Calculated properties

Within r2SCAN on HSE06 geometries, Te_O in monoclinic HfO2 (charge +1, spin 1/2, on the O site with 3 Hf at a mean 2.08 Å, about C1 symmetry, nucleus: O with 4 Hf at 2.08 to 2.33 Å, 2.84 Å from the atom with the most spin) (remark: this charge is never the stable one) is found to have a ¹⁷O quadrupolar coupling constant C_Q of -1.23 MHz and a spin density integrated over the atom's Voronoi cell of 0.016 electrons.
C on O's site next to Hf on Al's site in α-Al2O3 [R-3c] (charge 0, spin 1/2, about C1 symmetry, nucleus: O with 4 Al at 1.86 to 1.97 Å, 2.63 Å from the atom with the most spin) was studied in r2SCAN on HSE06 geometries, where its ¹⁷O quadrupolar coupling constant C_Q equals 2.08 MHz and its spin density integrated over the atom's Voronoi cell equals 0.037 electrons.
A Ga_Zr-N_O pair in monoclinic ZrO2 [P2_1/c] (charge +3, spin 1/2, on the O site with 3 Zr at a mean 2.09 Å, about C1 symmetry, nucleus: O with 1 N at 1.29 Å and 2 Zr at 2.18 to 2.43 Å, 1.29 Å from the atom with the most spin) was studied in r2SCAN on HSE06 geometries, where its ¹⁷O quadrupolar coupling constant C_Q equals -11.5 MHz and its spin density integrated over the atom's Voronoi cell equals 0.238 electrons.
Rh on Hf's site in HfZrO4 [Pc] (polar orthorhombic phase, Hf and Zr in alternate (001) planes, charge 0, spin 1/2, about C1 symmetry, nucleus: O with 1 Rh at 1.98 Å, 1 Zr at 2.21 Å and 1 Hf at 2.22 Å, 1.98 Å from the atom with the most spin) was studied in r2SCAN on HSE06 geometries, where its ¹⁷O quadrupolar coupling constant C_Q equals -5.46 MHz and its spin density integrated over the atom's Voronoi cell equals 0.116 electrons.